Computed values

[r²SCAN] amorphous InGaZnO₄, O atom (bonded to 1 In, 1 Ga and 2 Zn; 2.85 Å from the defect) at interstitial H (charge +1; as a hydroxyl; nearest metals Zn at 2.2 Å, In at 2.6 Å, Ga at 2.7 Å, In at 2.8 Å and Ga at 2.9 Å) (remark: such values missed their lab check; a learned potential made the glass): C_Q(¹⁷O) = 1.20 MHz, EFG asymmetry parameter η = 0.85
[HSE06 on r²SCAN geometries] amorphous Ga2O3, O atom (bonded to 3 Ga; 1.56 Å from the defect) at an O vacancy holding two H (charge +2; as one H on metal and a hydroxyl; the missing O was bonded to 4 Ga; nearest metals Ga at 1.8 Å, Ga at 2.1 Å, Ga at 2.2 Å, Ga at 2.4 Å and Ga at 3.3 Å) (remark: such values missed their lab check; a learned potential made the glass): C_Q(¹⁷O) = 4.51 MHz